Calculated properties

compound	system	theory	remark	result
amorphous InGaZnO$_{4}$	In atom (bonded to 6 O; 2.54 Å from the defect) at interstitial H (charge +1; as a hydroxyl; nearest metals Zn at 2.2 Å, In at 2.5 Å, In at 2.6 Å, Ga at 2.6 Å and In at 2.7 Å)	r²SCAN	such values missed their lab check, which had only other elements; a learned potential made the glass	quadrupole coupling C_Q of ¹¹⁵In -97 MHz; field-gradient asymmetry η 0.54
a-In–Ga–Zn–O with cation ratio In:Ga:Zn = 4:2:3	In atom (bonded to 5 O; 3.78 Å from the defect) at an O vacancy (charge +2; the missing O was bonded to 1 Ga and 2 Zn; nearest metals Zn at 2.0 Å, Ga at 2.1 Å, Zn at 2.3 Å, In at 3.5 Å and Ga at 3.6 Å)	HSE06 on r2SCAN geometries	such values missed their lab check, which had only other elements; a learned potential made the glass; the sign means little, as η is near 1	quadrupole coupling C_Q of ¹¹⁵In -262 MHz
amorphous In-Ga-Zn oxide (In:Ga:Zn = 2:1:1)	In atom (bonded to 5 O; 2.59 Å from the defect) at an O vacancy (charge 0; the missing O was bonded to 3 In and 1 Zn; nearest metals Zn at 1.7 Å, In at 1.8 Å, In at 2.2 Å, In at 2.6 Å and Zn at 3.5 Å)	HSE06 on r2SCAN geometries	such values missed their lab check, which had only other elements; a learned potential made the glass	quadrupole coupling C_Q of ¹¹⁵In 414 MHz